Computed values

Task: estimate the r2SCAN with HSE06 band edges result for crystalline Mo3Pt on amorphous ZrO2 with 7 O/nm² between them (remark: a learned potential made the glass; doubtful).
Answer: hole barrier 3.291 eV

Q: What does r2SCAN+rVV10 with HSE06 band edges give for Pb(001)/baddeleyite-structured HfO2(−111)?
A: The electron barrier is 1.58 eV.